DFT results

crystal & symmetry & system & functional & remark & result \\
\hline
Ti5CN4 & R-3m & - & LDA & - & density of states within about 0.2 eV of the Fermi level 0.376 states/eV per atom \\
K4CuCrS4 (potassium copper chromium sulfide) & I222 & +1% equibiaxial strain in (001) & PW91 & - & density of states within about 0.2 eV of the Fermi level 0.517 states/eV per atom; spin polarisation near the Fermi level 100 %; largest spin moment on one atom 2.739 μB \\
TiW & Pm-3m & -1.2% uniaxial strain along [111] & PW91 & - & density of states within about 0.2 eV of the Fermi level 1.682 states/eV per atom; mean Fermi velocity 4.419 10⁵ m/s \\
intermetallic NbVZn6 & P4/mmm & +1.5% equibiaxial strain in (001) & LDA & - & density of states within about 0.2 eV of the Fermi level 0.450 states/eV per atom \\
ordered Zr0.5Ti0.5N & R-3m & lattice fixed to that of ZrMoN2 & PBE & - & density of states within about 0.2 eV of the Fermi level 0.412 states/eV per atom; mean Fermi velocity 6.300 10⁵ m/s \\
fcc iridium & - & 15 GPa & PBE & - & density of states within about 0.2 eV of the Fermi level 0.908 states/eV per atom; mean Fermi velocity 7.971 10⁵ m/s \\
MoHfEuKO6 & F-43m & - & PBEsol & doubtful & density of states within about 0.2 eV of the Fermi level 0.532 states/eV per atom; spin polarisation near the Fermi level 49.75 % \\
TiAs & Fm-3m & - & PBE & - & density of states within about 0.2 eV of the Fermi level 0.754 states/eV per atom; mean Fermi velocity 4.459 10⁵ m/s \\
WTi3Si4 (tungsten titanium silicide) & Pmm2 & uniaxial [001] strain of -0.5% & r²SCAN & doubtful: the average over energy may be far from the value at the Fermi level itself, and can even change the other way & density of states within about 0.2 eV of the Fermi level 0.436 states/eV per atom \\
TiNbN2 (titanium niobium nitride) & P4/mmm & uniaxial [110] strain of +1% & PBE & - & density of states within about 0.2 eV of the Fermi level 0.459 states/eV per atom; mean Fermi velocity 7.968 10⁵ m/s; energy relative to the unstrained cell 1.723 meV/atom; uniaxial stress, positive in tension 5.769 GPa \\
tellurium & C2/m & - & PBE+D3(BJ) & doubtful: the k-mesh, or the interpolation on it, may be too coarse & density of states within about 0.2 eV of the Fermi level 0.296 states/eV per atom; mean Fermi velocity 6.326 10⁵ m/s \\
aluminum phosphide & P-6m2 & 2 GPa & rev-vdW-DF2 & - & density of states within about 0.2 eV of the Fermi level 0.325 states/eV per atom; mean Fermi velocity 11.07 10⁵ m/s; enthalpy relative to the P63/mmc structure -142.8 meV/atom \\
Cd3SnTe4 & R3m & on the lattice of SnGe3Te4 & LDA & - & density of states within about 0.2 eV of the Fermi level 0.217 states/eV per atom \\
Sc3NbN4 (scandium niobium nitride) & Pm-3m & - & PBE & - & density of states within about 0.2 eV of the Fermi level 0.211 states/eV per atom \\
PtSnWS6 & P3m1 & - & rev-vdW-DF2 & - & density of states within about 0.2 eV of the Fermi level 0.165 states/eV per atom \\
rock-salt niobium monocarbide & - & lattice fixed to that of NbN & PBE & - & density of states within about 0.2 eV of the Fermi level 0.354 states/eV per atom \\
B2 ruthenium aluminide & - & 6 GPa & LDA & - & density of states within about 0.2 eV of the Fermi level 0.741 states/eV per atom; mean Fermi velocity 5.888 10⁵ m/s \\
HfNb3N4 (hafnium niobium nitride) & Imm2 & +3% equibiaxial strain in (100) & r²SCAN & - & density of states within about 0.2 eV of the Fermi level 0.347 states/eV per atom; energy relative to the unstrained cell 36.93 meV/atom; mean in-plane stress, positive in tension 17.68 GPa \\
HfTaCN & R3m & - & r²SCAN & - & density of states within about 0.2 eV of the Fermi level 0.279 states/eV per atom; mean Fermi velocity 8.054 10⁵ m/s \\
ordered Ge0.5Si2Sn0.5C2 & Imm2 & +3% equibiaxial strain in (001) & PBEsol & doubtful: the k-mesh, or the interpolation on it, may be too coarse & density of states within about 0.2 eV of the Fermi level 0.143 states/eV per atom \\
tungsten mononitride & P63mc & - & PBE & - & density of states within about 0.2 eV of the Fermi level 0.687 states/eV per atom \\
PtTiP2Cl2 & P2/m & lattice fixed to that of ZrPtP2Cl2 & PBE & doubtful & density of states within about 0.2 eV of the Fermi level 0.307 states/eV per atom \\
hcp magnesium & P63/mmc & 0.5 GPa & RPBE & - & density of states within about 0.2 eV of the Fermi level 0.434 states/eV per atom; Drude plasma energy (mean over directions) 7.605 eV; Drude plasma energy (in the basal plane) 7.424 eV; Drude plasma energy (along c) 7.954 eV; resistivity times mean free path, ρλ (mean over directions) 9.696 10⁻¹⁶ Ω m²; resistivity times mean free path, ρλ (in the basal plane) 9.977 10⁻¹⁶ Ω m² \\
InGaCuO4 (indium gallium copper oxide) & R3m & uniaxial [0001] strain of +2% & PW91 & - & density of states within about 0.2 eV of the Fermi level 0.377 states/eV per atom; spin polarisation near the Fermi level -81.91 %; largest spin moment on one atom 0.602 μB \\